Calculated properties

PBEsol predicts that Cs2CdPbF6 (R-3m) (2 + 2 superlattice) has a density of 5.829 g/cm³, a mean distance to the nearest neighbour of 2.465 Å, a lattice constant a of 6.540 Å, a lattice constant c of 32.27 Å, a mean distance from Pb to its 6 nearest neighbours of 2.398 Å and a mean distance from Cd to its 6 nearest neighbours of 2.240 Å.